Simulation summary

## quadruple perovskite Fe4Cu3SmO12, at 300 K
r2SCAN+U results
lattice thermal conductivity in 100 nm grains: 4.4 W/(m K)
isochoric heat capacity: 3.15 MJ/(m³ K)
heat capacity weighted anharmonic linewidth percent of frequency: 1.8
cubic forces at classical thermal displacements percent of harmonic: 14

## Na2SeO4 (space group Fddd), at 300 K
r2SCAN results
lattice thermal conductivity in 100 nm grains: 1.7 W/(m K)
heat capacity weighted anharmonic linewidth percent of frequency: 4.8